DFT results

HSE12s gives TaWMo3S10 (#8) an average DOS within approximately ±0.4 eV of the Fermi level of 0.180 states/eV per atom.
r²SCAN predicts that Si substituting for Al (site 2 of 3) in SrGa2Al6 (P4/mmm) (1 in 24) has an average DOS within approximately ±0.4 eV of the Fermi level of 0.409 states/eV per atom.
r²SCAN+SOC gives a Ti substitutional on Sc (8-fold site) in Sc4PtZn2Ga (#166) (1 in 16) an average DOS within approximately ±0.4 eV of the Fermi level of 0.516 states/eV per atom.
BEEF-vdW predicts that neutral Hf on the Ti site (site 2 of 2) in HfTi4MoN6 (#12) (36-atom cell) has an average DOS within approximately ±0.4 eV of the Fermi level of 0.399 states/eV per atom.
LDA predicts that WRuCo2 (#123) has an average DOS within approximately ±0.4 eV of the Fermi level of 0.921 states/eV per atom.
GFN1-xTB (tight binding) predicts that ordered Sn0.125Ge0.75Si0.125 (#8) has an average DOS within approximately ±0.4 eV of the Fermi level of 0.092 states/eV per atom.
HSE predicts that a Pd substitutional on Au (8-fold site) in Ca2Au3Zn4Sn (#21) (1 in 9) has an average DOS within approximately ±0.4 eV of the Fermi level of 0.349 states/eV per atom.
GGA-PBEsol predicts that LaZrNi4Ga2 (#187) has an average DOS within approximately ±0.4 eV of the Fermi level of 0.694 states/eV per atom, an isotropic shear modulus μ (Hill approximation) of 38.97 GPa, a Young's modulus E in the Hill approximation of 105.3 GPa, an elastic constant C11 of 201.5 GPa, an elastic constant C12 of 113.0 GPa and an elastic constant C13 of 78.19 GPa.
r²SCAN gives MnFe2Ni (P-6m2) an average DOS within approximately ±0.4 eV of the Fermi level of 0.979 states/eV per atom, a spin polarization ratio near the Fermi energy of -65.71 % and a maximum spin magnetic moment on a single atom of 3.523 μB.
GGA-PBEsol gives a Zn substitutional on Ni in TiNiAg (#107) (1 in 9) an average DOS within approximately ±0.4 eV of the Fermi level of 0.549 states/eV per atom.
WC predicts that a Tl substitutional on Ga (4-fold site) in Sr2Ni4Ga3Sn (#21) (1 in 9) has an average DOS within approximately ±0.4 eV of the Fermi level of 0.586 states/eV per atom.
BEEF-vdW predicts that neutral Nb on the Ta site (site 2 of 2) in Ta2NbV2N5 (#156) (40-atom cell) has an average DOS within approximately ±0.4 eV of the Fermi level of 0.162 states/eV per atom.
GGA-PBEsol predicts that CaMn4Al8 (#139) (remark: not the ground state; doubtful) has an average DOS within approximately ±0.4 eV of the Fermi level of 0.749 states/eV per atom.
HSEsol predicts that a Pd substitutional on Au (5-fold site) in LaAu3In4 (#123) (1 in 12) has an average DOS within approximately ±0.4 eV of the Fermi level of 0.358 states/eV per atom.
HSE gives neutral Ge on the S site (site 1 of 2) in La4GeAsS2 (#10) (32-atom cell) an average DOS within approximately ±0.4 eV of the Fermi level of 0.181 states/eV per atom.
r²SCAN predicts that a neutral Ba-site vacancy in Ba2V5O9 (#123) (32-atom cell) has an average DOS within approximately ±0.4 eV of the Fermi level of 0.363 states/eV per atom.
LDA gives TiGa (#2) an average DOS within approximately ±0.4 eV of the Fermi level of 0.790 states/eV per atom.
r²SCAN+SOC gives a neutral Sc interstitial in Sc4BiSb2 (#122) (28-atom cell) an average DOS within approximately ±0.4 eV of the Fermi level of 0.954 states/eV per atom.
r²SCAN+D3(BJ) gives a vanadium substitutional on Ta (12-fold site) in Ta3B4 (#71) (1 in 15) an average DOS within approximately ±0.4 eV of the Fermi level of 0.274 states/eV per atom.
GGA-PBEsol predicts that Ba2NiCu (#160) has an average DOS within approximately ±0.4 eV of the Fermi level of 0.843 states/eV per atom.
r²SCAN predicts that neutral interstitial H in AgCu6In (#187) (24-atom cell) has an average DOS within approximately ±0.4 eV of the Fermi level of 0.241 states/eV per atom.
GGA-PBEsol predicts that a Hf substitutional on Zr in ZrPt6Sn (#123) (1 in 4) has an average DOS within approximately ±0.4 eV of the Fermi level of 0.309 states/eV per atom.
HSE predicts that Ti4AlCN2 (P63/mmc) has an average DOS within approximately ±0.4 eV of the Fermi level of 0.292 states/eV per atom.
HISS predicts that ScTi7Ni4 (#8) (far pair) has an average DOS within approximately ±0.4 eV of the Fermi level of 0.429 states/eV per atom.
HSE predicts that a S substitutional on P in La4GePTe2 (#10) (1 in 4) has an average DOS within approximately ±0.4 eV of the Fermi level of 0.295 states/eV per atom.
HSE predicts that an Ag substitutional on Cu in Co4Cu (#187) (25% Ag) has an average DOS within approximately ±0.4 eV of the Fermi level of 0.297 states/eV per atom, a spin polarization ratio near the Fermi energy of -22.40 %, a M_tot per cell of 31.41 μB and a maximum spin magnetic moment on a single atom of 2.180 μB.
r²SCAN predicts that a neutral Zn-site vacancy in Pd9AgZn2 (#123) (48-atom cell) has an average DOS within approximately ±0.4 eV of the Fermi level of 0.845 states/eV per atom.
r²SCAN+SOC gives neutral Mo on the W site in NbWMo2 (#123) (32-atom cell) an average DOS within approximately ±0.4 eV of the Fermi level of 0.474 states/eV per atom.
HSE predicts that a neutral Ru vacancy (next to 6 Al, 2 Nb and 6 Ru) in NbRu5NiAl5 (I-4m2) (24-atom cell) has an average DOS within approximately ±0.4 eV of the Fermi level of 0.218 states/eV per atom.
TM predicts that a neutral Co-site vacancy (next to 4 Co, 4 Rh and 4 W) in TiWRh3Co3 (#115) (32-atom cell) has an average DOS within approximately ±0.4 eV of the Fermi level of 0.850 states/eV per atom.
HISS gives a Nb substitutional on Zr in Hf2ZrIrAu2Al3 (#38) (1 in 4) an average DOS within approximately ±0.4 eV of the Fermi level of 0.353 states/eV per atom.
AM05 predicts that Mn4VPtC2 (#71) has an average DOS within approximately ±0.4 eV of the Fermi level of 1.011 states/eV per atom.